At the r2SCAN meta-GGA level, VZr3Ba4O12 (P4/mmm, #123) shows a calculated gap between filled and empty bands at the mesh's k-points, which can be wider than the band gap (0 if under 0.1 eV) of 0.00 eV. At the DFT (PBE) level, VRhAl (P-62m) shows a calculated gap between filled and empty bands at the mesh's k-points, which can be wider than the band gap (0 if under 0.1 eV) of 0.00 eV. According to DFT (PBE), Sm4FeNi2Si8 (Pmm2) (remark: 4f levels left out) has a calculated gap between filled and empty bands at the mesh's k-points, which can be wider than the band gap (0 if under 0.1 eV) of 0.00 eV. According to PBE+U, Ga4Ni4Eu3 (I-43m, #217) has a calculated gap between filled and empty bands at the mesh's k-points, which can be wider than the band gap (0 if under 0.1 eV) of 0.00 eV.